First-principles data

When the reaction H2O2* → 2 OH* on Rh(111) precovered with 1.9 (MeCp) per nm² (cell cross-section 1.57 nm^2) is calculated with rev-vdW-DF2, the O–O separation in the transition state of the bond undergoing scission is 1.63 Å, the abs(ν_imag) at the TS, rigid slab is 318 cm^-1, the net QTAIM charge on the adsorbate in the transition state is -0.21 e and the ZPE correction to E_a,fwd is -0.03 eV.